Calculated properties

vanadium niobium oxide (VNbO4) in Pbcn was studied in SevenNet-0 (machine-learned potential), where its ΔE (vs. Pc phase) equals -3.52 meV per atom.
Within LAK, hafnium zirconium oxide (HfZrO4) in I4_1/a (remark: doubtful: it includes the strain energy of another functional's geometry) is found to have a ΔE (vs. Pc phase) of 38.94 meV per atom.